Calculations on the Cl_C-Mg_Si complex in 4H-SiC (4H host, defect with charge +1 and Cs point-group symmetry) with HSE06 at r²SCAN's lattice (remark: the structure may be metastable in r2SCAN) yield a mean distance from Mg to 3 C neighbours (for the defect's Mg) of 2.014 Å.